Calculated properties

When the gas-phase ligand exchange Rh(Me-amd)(CO)2 + Zn(C2H5)2 → Rh(C2H5)(CO)2 + Zn(Me-amd)(C2H5) (Me-amd: N,N'-dimethylacetamidinate) is calculated with PBE0-D3(BJ)//ωB97X-D3(BJ) (remark: not checked against measurements), the ΔHr(T = 298 K) is 19.1 kJ mol⁻¹.
We ran HSE06 on r2SCAN geometries on an O atom (bonded to 4 In; 3.99 Å from the defect) at interstitial H (charge -1; as a hydroxyl; nearest metals In at 2.6 Å, In at 2.7 Å, In at 2.8 Å, In at 2.8 Å and In at 2.9 Å) in a-In2O3 (remark: such values missed their lab check; a learned potential made the glass; metals trap two of the electrons, and in HSE06 such forms are almost never as stable as charge +1; includes a lasting rearrangement of the glass) and found that its ¹⁷O C_Q is -1.69 MHz.
When the reaction of TiHI3 with H2 to form TiH2I2 and HI in the gas phase is calculated with PW6B95-D3(BJ)//ωB97X-D3(BJ) (remark: the same calculation in ωB97M-V missed its lab check on transition metals' reaction enthalpies), the ΔHr(T = 298 K) is 184.3 kJ mol⁻¹.
We ran r2SCAN+rVV10 on the reaction Sn(PMe3)* + 4 F* → Sn vacancy + SnF4(PMe3)(g) at a top Sn atom (originally bonded to 5 O and 1 F) on surface-fluorinated rutile-type SnO2(110) with an areal F density of 9.3 nm⁻² (1.29 nm² surface cell) (remark: not checked against measurements; a state may be metastable; sensitive to the slab's thickness) and found that its desorption energy of the etching product is 4.92 eV.